First-principles data

zinc-blende AlP (space group F-43m), H on P's site by HSE06 → transition level (0/+2) above Ev 1.20 eV, transition level (0/+2) below Ec 1.08 eV
hcp Re (31-44) twin boundary by LAK + Landauer transport (remark: the same calculation in r2SCAN missed its lab check) → ASR (area-specific resistance) 1.49 fΩ m², mean electron reflection probability 63.1 %, areal Landauer conductance 0.4223 ×10¹⁵ S/m²
Sn₂Li₇ (space group Cmmm), r2SCAN-relaxed structure, c < a < b by PBEsol + Boltzmann transport with a constant mean free path (remark: the same calculation in r2SCAN missed its lab check; a component's sign depends on the scattering that is assumed; so anisotropic that a polycrystal's value can lie far from the mean) → ordinary low-field Hall coefficient RH for B ∥ a at 295 K (negative for electrons) 3.61 ×10⁻¹⁰ m³/C, ordinary RH at 295 K (H ∥ b, low-field limit, negative if electron-like) -2.92 ×10⁻¹⁰ m³/C, initial slope dρ_H/dB of the ordinary Hall resistivity at 295 K for B ∥ c (negative if electron-like) -8.26 ×10⁻¹⁰ m³/C, orientationally averaged weak-field ordinary Hall coefficient at 295 K -2.52 ×10⁻¹⁰ m³/C
gaseous CoH2F⁺, quartet, rearranged, cation of: fluorodihydridocobalt by ωB97X-D3(BJ) → minimum internuclear distance r_min(Co–H) 1.920 angstrom, internuclear separation R(Co–F) 1.690 angstrom
gas-phase reaction [Ga(NEt2)3]2 → 2 Ga(NEt2)3 by a collision-limit estimate on PBE0-D3(BJ) (remark: not checked against measurements) → maximum possible log10 k∞ at 200 °C, k∞ in s⁻¹ 6.9, maximum possible log10 k∞ at 300 °C, k∞ in s⁻¹ 9.5, maximum possible log10 k∞ at 400 °C, k∞ in s⁻¹ 11.2
gadolinium-doped Hf₀.₅Zr₀.₅O₂ in the polar Pca2_1 phase, Gd on 6.25% of cation sites with compensating V_O on 1.56% of O sites, (111) film, in-plane biaxial strain +2%, a single quasi-random Hf₁₅Zr₁₅Gd₂O₆₃ configuration, best (lowest) unconstrained path found for reversing P in 32 f.u. by HSE06 on r²SCAN+rVV10 geometries (remark: not checked against measurements) → ferroelectric switching barrier 18.0 meV per formula unit
bare monoclinic WO₃(001) substrate, ordered monolayer of the thiol C2H6S (R-SH → RS* + H*, R = ethyl, H* on a surface anion) by rev-vdW-DF2 (remark: this kind of calculation missed its lab check; at one density or more, protons moved, so the layer isn't quite the equation's product) → surface coverage giving the lowest energy per molecule, out of 1.84 and 3.69 3.69 molecules/nm²
(101) face of alpha-cristobalite SiO₂ carrying 4.9 hydroxyls per square nanometre as single silanols, C atom (in C6H21HfN3O4Ta; bonded to 3 H and N; one of 6 alike) of the adsorbed product of the step Ta-O-H* + Hf(NMe2)4 → Ta-O-Hf(NMe2)3* + HNMe2 (earlier: TaCl5 binds at O-H and loses Cl as HCl, then H2O replaces the grafted group's Cl with OH, releasing HCl (four times)), adsorption density 0.61 nm⁻² by r²SCAN ΔSCF on r²SCAN+rVV10 geometries (remark: not checked against measurements; the product may have lower forms) → ΔEB(C 1s) vs. C bonded to 3 H and 1 N in Hf(NMe2)4(g) -0.38 eV, initial-state C 1s binding energy shift (vs. C bound to 3 H and N in gaseous TDMAH) 0.51 eV, final-state (FS) term of the C 1s CLS vs. C coordinated by 3 H and N in a free TDMAH molecule -0.89 eV
the gas-phase dissociative ionization e⁻ + V(SH)3 → V(SH)2⁺ + SH + 2 e⁻ by B2GP-PLYP-D3(BJ)//ωB97X-D3(BJ) (remark: not checked against measurements; spin-contaminated) → Eth (thermochemical, 0 K) 10.94 eV
Ti + Rh system (two neutral atoms in free space), ΔE = E_pair − ΣE_atom, lowest electronic state identified by scalar-relativistic r²SCAN (remark: not checked against measurements; r2SCAN's free Ti atom has a configuration that isn't the lowest in CCSD(T)) → two-body interaction energy at 1.5 Å separation 1.961 eV, two-body interaction energy at 1.6 Å separation -1.422 eV, two-body interaction energy at 1.8 Å separation -4.156 eV
hydrolytic Si–N scission mediated by aqueous HF in a Si(NH₂)₂(OH)-NHSiH₃ cluster representing silicon nitride, with 3 extra explicit water molecules and 1 M etchant, via an associative route by r²SCAN-D4/SMD//B3LYP-D4 (remark: this method missed its lab check; probably overstates the barrier, as another protonated group would leave first; ωB97M-V's Si-N barriers are far below those from measured etch rates) → Gibbs free energy barrier at 25 °C (largest rise from the reactants or any preceding minimum, including off-path minima) 47.2 kJ/mol, log10(k_Eyring/s⁻¹) per bond at 25 °C with 1 mol/L etchant 4.5
4H-SiC (space group P63mc), vacancy of C, in its lowest form at each charge by HSE06 (remark: not checked against measurements) → hydrostatic strain-induced shift in formation energy for charge state q = 0 at ΔV/V = -1.5% -52 meV, hydrostatic strain-induced shift in formation energy for charge state q = 0 at ΔV/V = +1.5% 40 meV, change in defect formation energy at -2% biaxial strain in the (001) plane for charge state 0 -243 meV, change in defect formation energy at +2% biaxial strain in the (001) plane for charge state 0 55 meV, change in defect formation energy at -1% strain under uniaxial stress along [100] for charge state 0, most favorable orientation -158 meV, change in defect formation energy at +1% strain under uniaxial stress along [100] for charge state 0, most favorable orientation -40 meV